{"formula": "tetragonal GeO2", "case": "nitrogen-hydrogen pair (N(O)–H(i)), q = +1, S = 1/2, approximate Cs symmetry", "xc": "DD-PBE0 on HSE06 geometries", "net spin on all the Ge atoms [electrons]": -0.02, "net spin on all the H atoms [electrons]": 0.00, "net spin on all the N atoms [electrons]": 0.90, "net spin on all the O atoms [electrons]": 0.13}